Computed values

tetragonal BeZnSe2 in P-4m2 / PBEsol+D3(BJ) (remark: doubtful: it includes the strain energy of another functional's geometry) / ΔE_mix vs. F-43m ZnSe and F-43m BeSe 9.611 meV/atom